First-principles data

Within scalar-relativistic ωB97M-V, an isolated neutral Na–K atom pair (lowest electronic state found, head-on collision, by centre-of-mass energy) (remark: not checked against measurements) is found to have a r_min(E = 1000 eV) of 0.4013 Å and a r_min(E = 3000 eV) of 0.2428 Å.
an isolated neutral Xe–La atom pair (lowest electronic state found, head-on collision, by centre-of-mass energy) was studied in scalar-relativistic ωB97M-V (remark: not checked against measurements), where its r_min(E = 1000 eV) equals 0.753 Å and its r_min(E = 3000 eV) equals 0.538 Å.